First-principles data

polar orthorhombic (Pca21) Hf0.5Zr0.5O2 with Ge on 6.25% of the cation sites, clamped to the polar phase's (111) plane at -1% biaxial strain, in its own lowest orientation, one quasi-random Hf15Zr15Ge2O64 cell by HSE06 on r2SCAN+rVV10 geometries (remark: not checked against measurements) => theoretical energy band gap (counting any defect levels) 5.57 eV
layered hexagonal Ga0.75Sc0.25N doped with 2.08 cat% In, held flat, stress-free, one quasi-random Ga35Sc12InN48 cell by HSE06 on r2SCAN+rVV10 geometries (remark: this method missed its lab check) => theoretical energy band gap (counting any defect levels) 2.75 eV
polar orthorhombic (Pca21) Hf0.5Zr0.5O2 with Mg on 3.12% of the cation sites and compensating vacancies on 1.56% of the O sites, (111) film at +1% biaxial strain, one quasi-random Zr16Hf15MgO63 cell by r²SCAN (remark: not checked against measurements) => theoretical energy band gap (counting any defect levels) 4.16 eV
lead-doped ZrO2, monoclinic P21/c polymorph, 6.25% cation-site substitution, 3.12% of O sites vacant as compensation, stress-free, one quasi-random Zr30Pb2O62 cell by HSE06 on r2SCAN+rVV10 geometries (remark: not checked against measurements) => theoretical energy band gap (counting any defect levels) 3.97 eV
B3-type Al0.67Sc0.33N with cation-site occupancies of 2.08% Mg and 2.08% Hf, stress-free, one quasi-random Al30Sc16HfMgN48 cell by GGA-PBEsol (remark: the same calculation in HSE06 missed its lab check) => theoretical energy band gap (counting any defect levels) 2.56 eV
polar orthorhombic (Pca21) ZrO2 with Ga on 6.25% of the cation sites and compensating vacancies on 1.56% of the O sites, (001) film at 0% biaxial strain, one quasi-random Zr30Ga2O63 cell by DFT-LDA (remark: not checked against measurements) => theoretical energy band gap (counting any defect levels) 3.60 eV
wurtzite-structure Ga0.75Sc0.25N with 12.5% of its cation sites occupied by Y, stress-free, one quasi-random Ga30Sc12Y6N48 cell by r²SCAN (remark: the same calculation in HSE06 missed its lab check) => theoretical energy band gap (counting any defect levels) 2.65 eV
5-layer stack of WS2 in AbA BcB CaC AbA CaC stacking, sites lettered from the bottom, anions in capitals by rev-vdW-DF2 with spin-orbit coupling (remark: not checked against measurements) => theoretical energy band gap 0.92 eV
chromium-doped Hf0.5Zr0.5O2, monoclinic P21/c polymorph, 18.8% cation-site substitution, 4.69% of O sites vacant as compensation, stress-free, one quasi-random Hf13Zr13Cr6O61 cell by DFT-LDA (remark: not checked against measurements) => theoretical energy band gap (counting any defect levels) 0.18 eV
Y,Ga-codoped t-ZrO2 (P42/nmc) with 6.25% Y and 6.25% Ga on the cation sublattice and 3.12% of O sites vacant for charge compensation, stress-free, one quasi-random Zr28Y2Ga2O62 cell by HSE (remark: not checked against measurements) => theoretical energy band gap (counting any defect levels) 5.59 eV
yttrium and scandium co-doped monoclinic ZrO2 (P21/c) on 3.12% and 3.12% of cation sites respectively, with 1.56% of O sites vacant for charge compensation, stress-free, one quasi-random Zr30YScO63 cell by HSE (remark: not checked against measurements) => theoretical energy band gap (counting any defect levels) 5.15 eV
polar orthorhombic (Pca21) ZrO2 with Fe on 12.5% of the cation sites and compensating vacancies on 3.12% of the O sites, stress-free, one quasi-random Zr28Fe4O62 cell by HSE06 on r2SCAN+rVV10 geometries (remark: not checked against measurements) => theoretical energy band gap (counting any defect levels) 3.60 eV